Calculated properties

V2RuIrRh8 (space group C2/m, No. 12) by HSE06 => density of states N(E) averaged over approximately EF ± 0.4 eV 0.600 states/eV per atom, energy of mixing ΔE_mix (reference states: VIrRh4 and VRuRh4, both in space group Cmmm) -1.872 meV per atom